First-principles data

Calculations on trigonal ordered In0.5Al1.5NAs (11-20) (P3m1, no. 156) (d_slab = 9.1 Å) with vdW-DF3-opt2 yield a CBM depth below vacuum of 4.85 eV.